Simulation summary

At the r2SCAN level, Pb4Zr3TiO12 in I4mm shows a Grüneisen constant of the highest-wavenumber vibration at the Brillouin zone centre of 0.43, a pressure derivative of the highest zone-centre vibrational frequency of 3.17 cm⁻¹ per GPa, a maximum phonon frequency ω_max at the Gamma point (no NAC) of 820 cm^-1, a pressure coefficient of the highest-frequency Raman-active mode of 3.17 cm⁻¹ per GPa and a bulk modulus K under hydrostatic loading of 113 GPa.